DFT results

Task: estimate the GGA-PBEsol result for BaMgZnSe3 (Cmcm, No. 63).
Answer: mh* (harmonic average over directions) 0.428 mₑ, GH 21.64 GPa, VRH-averaged elastic modulus E 55.64 GPa, frequency of the highest optical mode at Γ in the computed cell 263.6 cm⁻¹, ν_VRH 0.285 and longitudinal sound velocity vl (polycrystalline) 3.696 km s⁻¹

Task: estimate the AK13 result for Al7InO12 (Pm, No. 6).
Answer: mh* (harmonic average over directions) 3.860 mₑ

Q: What does HSE06+D3(BJ) give for As2OSe2 (C2/m, No. 12) (remark: doubtful)?
A: The mh* (harmonic average over directions) is 0.548 mₑ.

Q: What does r²SCAN give for La2AlInO6 (R-3, No. 148) (remark: doubtful)?
A: The mh* (harmonic average over directions) is 1.539 mₑ.

Q: What does r²SCAN give for AgHg2I5 (P1, No. 1)?
A: The mh* (harmonic average over directions) is 1.262 mₑ.

Q: What does OFR2 give for TlGeSbBr6 (P312, No. 149)?
A: The mh* (harmonic average over directions) is 0.521 mₑ.

Task: estimate the r²SCAN result for Pb2AlTaO6 (R-3, No. 148).
Answer: mh* (harmonic average over directions) 0.464 mₑ

Task: estimate the MS-B86bl result for Ba2SrCdS4 (P2/m).
Answer: mh* (harmonic average over directions) 0.687 mₑ

Q: What does r²SCAN+D3(BJ)-ATM give for Zn2As3Br (C2/c, No. 15)?
A: The mh* (harmonic average over directions) is 0.564 mₑ.

Q: What does v2-sregTM give for MgSnSeO6 (P312) (remark: doubtful)?
A: The mh* (harmonic average over directions) is 3.876 mₑ.

Q: What does LDA give for HfPdGe (F-43m, No. 216)?
A: The mh* (harmonic average over directions) is 0.415 mₑ.

Q: What does r²SCAN give for ScIn3AlN5 (R3m)?
A: The mh* (harmonic average over directions) is 0.533 mₑ.

Q: What does r²SCAN give for GaAl2SbAs2 (Imm2, No. 44) (remark: doubtful)?
A: The mh* (harmonic average over directions) is 0.208 mₑ.

Task: estimate the EV93 result for SrCa2Sb2 (P-3m1, No. 164).
Answer: mh* (harmonic average over directions) 0.529 mₑ

Q: What does GGA-PBEsol give for CsNaCdS2 (I-4m2, No. 119)?
A: The mh* (harmonic average over directions) is 0.681 mₑ, the GH is 12.58 GPa, the VRH-averaged elastic modulus E is 32.06 GPa, the C11 is 54.45 GPa and the C12 is 13.37 GPa.

Task: estimate the r²SCAN result for MgCd3S3Se (Cm, No. 8).
Answer: mh* (harmonic average over directions) 0.423 mₑ

Q: What does r²SCAN+D4 give for LuTeH (P-6m2, No. 187)?
A: The mh* (harmonic average over directions) is 0.189 mₑ.

Task: estimate the WC result for Zn5Hg3S8 (P3m1, No. 156).
Answer: mh* (harmonic average over directions) 0.355 mₑ

Task: estimate the LDA result for potassium tellurate (I4/mmm, No. 139).
Answer: mh* (harmonic average over directions) 2.054 mₑ

Q: What does N12 give for Hf2ZrNi4Sb4 (I-42m, No. 121)?
A: The mh* (harmonic average over directions) is 0.597 mₑ.

Task: estimate the GGA-PBEsol result for Cs2Mg2PAs (P4mm, No. 99) (remark: doubtful).
Answer: mh* (harmonic average over directions) 0.742 mₑ

Q: What does vdW-DF3-opt2 give for PbTi4O9 (C2, No. 5)?
A: The mh* (harmonic average over directions) is 2.764 mₑ.

Task: estimate the LDA result for Hf2SnGeO8 (I-4m2, No. 119) (remark: doubtful).
Answer: mh* (harmonic average over directions) 1.557 mₑ

Q: What does HLE17 give for Cs2GeP2 (Ibam, No. 72)?
A: The mh* (harmonic average over directions) is 1.270 mₑ.

Q: What does r²SCAN give for Ba2CdIn2O6 (C2/m, No. 12) (remark: doubtful)?
A: The mh* (harmonic average over directions) is 1.560 mₑ.

Q: What does optB88-vdW give for Cs2N3Br (P4/mbm, No. 127) (remark: doubtful)?
A: The mh* (harmonic average over directions) is 2.977 mₑ.

Task: estimate the vdW-DF-cx result for RbLiMgSe2 (I-4m2).
Answer: mh* (harmonic average over directions) 1.083 mₑ

Q: What does GGA-PBEsol give for Na4ZnAsP (R3m)?
A: The mh* (harmonic average over directions) is 0.714 mₑ, the GH is 11.81 GPa, the VRH-averaged elastic modulus E is 30.44 GPa, the frequency of the highest optical mode at Γ in the computed cell is 401.7 cm⁻¹, the formation energy referenced to the R-3m phases of Na4ZnAs2 and Na4ZnP2 is 1.360 meV atom⁻¹ and the ν_VRH is 0.289.

Q: What does GGA-PBEsol give for Cs3KRb2Au3Br3 (Cm, No. 8) (remark: doubtful)?
A: The mh* (harmonic average over directions) is 4.674 mₑ.

Q: What does LDA give for potassium bismuth tungstate (I-4, No. 82)?
A: The mh* (harmonic average over directions) is 2.629 mₑ.

Q: What does r²SCAN+rVV10 give for Cd3Hg3Se2Te4 (Cm, No. 8) (remark: doubtful: the gap is so narrow that the bands may be inverted)?
A: The mh* (harmonic average over directions) is 0.075 mₑ.

Q: What does AM05 give for HfZr2PbO8 (I-42m, No. 121) (remark: doubtful)?
A: The mh* (harmonic average over directions) is 2.134 mₑ.